DFT results

Crystal; Functional; Remark; Surface reaction energy ΔE, each adsorbate in its own cell [eV]
the reaction CH3N(CH3)CH2CHN(CH3)CH3* → CH3N(CH3)CH2CN(CH3)CH3* + H* on Ni(111); RPBE//rev-vdW-DF2; not checked against measurements; -0.16